1. reaction of adsorbed Al(CH3)3 with adsorbed RuCl2(CO)3 to form adsorbed Al(CH3)3Cl and RuCl(CO)3 on Ru(0001): rev-vdW-DF2 (remark: this method puts whole depositions too far uphill; a bond is so stretched that an adsorbate may be little more than its pieces) energy change of the surface reaction, each species adsorbed on its own -1.16 eV
2. the reaction Mo(CO)(NO)* → Mo(CO)* + NO* on Mo(321): RPBE//rev-vdW-DF2 (remark: this method puts whole depositions too far uphill) energy change of the surface reaction, each species adsorbed on its own 0.54 eV